Computed values

[vdW-DF2] PH₃/Co(0001), clean surface, coverage 1.19 × 10¹⁴ cm⁻², molecular state (remark: at best metastable, as a reacted form is lower in r2SCAN+rVV10): min. d(P–Co), adsorbate P to surface Co = 2.24 Å